Computed values

We ran ωB97X-D3(BJ) on gaseous PCl2⁺ (singlet, cation of: phosphorus dichloride) and found that its phosphorus–chlorine distance (centre to ligand) is 1.933 angstrom and its bond angle ∠(Cl–P–Cl) is 105 deg.